Calculated properties

Q: What does DFT-r2SCAN give for Ga6AlN7 (space group I-4m2)?
A: The energy of formation is -0.78 eV per atom.

Task: estimate the N12 result for BaAu2 (space group I41/amd) (remark: doubtful: it includes the strain energy of another functional's geometry).
Answer: energy of formation -0.54 eV per atom